Calculated properties

formula & system & theory & remark & result \\
\hline
MoCl5/SiH3N(CH3)2 thermal ALD process for MoSi2 on Si-terminated hexagonal MoSi2(10-11) & doses: 10 Pa for 2 s then 100 Pa for 10 s, with 5 s purges & a mean-field microkinetic model on r²SCAN+rVV10//rev-vdW-DF2 (worse than guessing on published processes) & this model missed its lab check; some by-products' volatility is assumed; saturation is unsure, as dense layers rebuild the surface; etching, with solid C favoured; that may be false, as this functional puts deposition too far uphill & net growth per cycle (GPC) of Mo at 300 °C -1.2 atoms/nm²; net growth per cycle (GPC) of Si at 300 °C -2.4 atoms/nm² \\
thermal AB-cycle ALD of Mo5Si3 (A = MoO2Br2, B = SiH2I2) on Si-terminated Mo5Si3(110) & doses: 10 Pa for 2 s then 100 Pa for 10 s, with 5 s purges & a mean-field microkinetic model on RPBE//rev-vdW-DF2 (worse than guessing on published processes) & this model missed its lab check; some by-products' volatility is assumed; saturation is unsure, as dense layers rebuild the surface; no growth of Mo5Si3, with solid SiO2 favoured; that may be false, as this functional puts deposition too far uphill & net growth per cycle (GPC) of Mo at 400 °C 0.021 atoms/nm²; net growth per cycle (GPC) of Si at 400 °C 0.042 atoms/nm² \\
Mo(N(CH3)2)4/purge/Si2H6/purge sequence for thermal ALD of Mo on Mo(111) & doses: 10 Pa for 2 s then 100 Pa for 10 s, with 5 s purges & a mean-field microkinetic model on rev-vdW-DF2 (worse than guessing on published processes) & this model missed its lab check; the model has no sink for the precursor's carbon, so any that stays limits growth; saturation is unsure, as dense layers rebuild the surface; no growth of Mo, with solid SiC favoured; that may be false, as this functional puts deposition too far uphill & net growth per cycle (GPC) of Mo at 300 °C 0.00 atoms/nm²; net growth per cycle (GPC) of Mo at 400 °C 0.00 atoms/nm² \\